Computed values

Formula & Symmetry & Case & Method & Remark & Result \\
\hline
TiRhAs (10-10) surface & P-62m & 16.7 Å thin film & DFT-HSE06 & doubtful: it includes the strain energy of another functional's geometry & surface energy 2.07 J/m² \\
MgCd₇Se₃Te₅ & Cm & antimony incorporated on the selenium sublattice (site 1 of 2), 1/6 substitution & DFT-HSE06 & - & substitution energy 2.48 eV \\
Ti₁₀FeSb₅ & C2 & - & PBEsol+DMFT & - & largest lasting moment of a d shell in the paramagnet 0.894 μB; largest instantaneous moment of a d shell 2.009 μB \\
VRh₃ & P6₃/mmc & neutral nitrogen in an interstitial position, periodic cell with 24 atoms & MVS & - & density of states within about 0.4 eV of the Fermi level 0.783 states/eV per atom \\